Q: What does r²SCAN+rVV10 give for a vacuum-separated HfO₂ (110) slab containing 6 cation planes and constructed from the non-centrosymmetric orthorhombic structure (space group Pca2_1) (polar axis ∥ c, adsorbate-free) (remark: not checked against measurements)?
A: The mean bond length in cation plane 1 from each surface, averaged over both sides is 2.060 angstrom, the mean bond length in cation plane 2 from each surface, averaged over both sides is 2.125 angstrom and the mean bond length in cation plane 3 from each surface, averaged over both sides is 2.127 angstrom.

Q: What does r²SCAN+rVV10 give for a free-standing (011) film of 7 cation layers cut from antipolar orthorhombic (Pbca) ZrO2 (indexed on a 10.1 × 5.3 × 5.1 Å cell, bare) (remark: not checked against measurements)?
A: The mean bond length in cation plane 1 from each surface, averaged over both sides is 2.048 angstrom, the mean bond length in cation plane 2 from each surface, averaged over both sides is 2.141 angstrom, the mean bond length in cation plane 3 from each surface, averaged over both sides is 2.155 angstrom and the mean bond length in cation plane 4 from each surface, averaged over both sides is 2.156 angstrom.